## barium osmium fluoride (BaOsF6) in R-3m, La atom occupying a Ba lattice site, 1 in every 4 substituted
r²SCAN+D3(BJ)-ATM results
M_tot per cell: 7 μB
largest local magnetic moment (spin contribution): 1.107 μB

## NaH3N2C2O3 in P21/m, As substituting for O (site 1 of 3), 1 in 12
DFT (PBEsol) results
M_tot per cell: 1 μB
largest local magnetic moment (spin contribution): 0.235 μB

## magnesium chromium gallium sulfide (Mg2Cr3GaS8) in R-3m, neutral Cr-on-Mg antisite, 28 atoms per supercell
DFT (PBEsol) results
remark: not the ground state
M_tot per cell: 21.91 μB
largest local magnetic moment (spin contribution): 3.201 μB

## MgZn6S7 in R3m, As substituting for S (site 7 of 7), 1 in 21
MS-PBEl results
M_tot per cell: 1 μB
largest local magnetic moment (spin contribution): 0.329 μB

## CdCN2 (cadmium carbodiimide) in R-3m, Pt atom occupying a Cd lattice site, 1 in every 16 substituted
r²SCAN+rVV10 results
M_tot per cell: 2 μB
largest local magnetic moment (spin contribution): 1.171 μB

## gallium aluminum nitride (Ga2Al3N5) in R3m, neutral N vacancy (site 3 of 5), 40 atoms per supercell
r²SCAN+D3(BJ) results
remark: doubtful
M_tot per cell: 0.125 μB
largest local magnetic moment (spin contribution): 0.008 μB

## β-indium(II) selenide, W atom occupying a Se lattice site, 1 in every 16 substituted
r²SCAN+rVV10 results
M_tot per cell: 2 μB
largest local magnetic moment (spin contribution): 1.457 μB

## BiCa4NSe in Cmcm, Sn atom occupying a Bi lattice site, 1 in every 4 substituted
DFT (r2SCAN) results
remark: doubtful: the moment doesn't fit the electron count, so bands are partly filled on this k-mesh
M_tot per cell: 0.833 μB
largest local magnetic moment (spin contribution): 0.296 μB

## scheelite-type scandium orthovanadate in I4_1/a, Pb atom occupying a vanadium lattice site, Pb doping level: 10%
DFT (r2SCAN) results
M_tot per cell: 1 μB
largest local magnetic moment (spin contribution): 0.113 μB

## platinum palladium fluoride (PtPdF5) in C2/c, Ir atom occupying a Pt lattice site, 1 in every 4 substituted
DFT (r2SCAN) results
remark: doubtful
M_tot per cell: 0.783 μB

## zinc bismuth fluoride (ZnBi2F12), neutral Bi vacancy in a sheet, 30 atoms per supercell
DFT-LDA results
M_tot per cell: 0.999 μB
largest local magnetic moment (spin contribution): 0.414 μB

## yttrium scandium oxide (Y3ScO6) in R-3, Mn atom occupying an Y lattice site, Mn doping level: 16.7%
r²SCAN+SOC results
M_tot per cell: 3.999 μB
largest local magnetic moment (spin contribution): 3.720 μB
maximum magnitude of the site-projected orbital moment: 0.016 μB